Computed values

## PtRa$_{4}$Se$_{3}$ in Pm-3m
r2SCAN+rVV10 results
magnetic moment per atom: 0.0 μB per atom

## InAgSiS$_{4}$ in I-4
HSE06 results
calculated E$_{gap}$: 2.9 eV

## ZnLi$_{2}$SiO$_{4}$ in Pmn2$_{1}$
at 0 K, r2SCAN results
largest clamped electro-optic coefficient: 1.31 pm/V
maximum ratio of clamped n³r to the dielectric constant in the field direction: 0.96 pm/V
clamped n³r along the optimal direction: 6.5 pm/V

## K2(NH2)Br in Cmm2
r2SCAN results
atomic volume: 20 Å³ per atom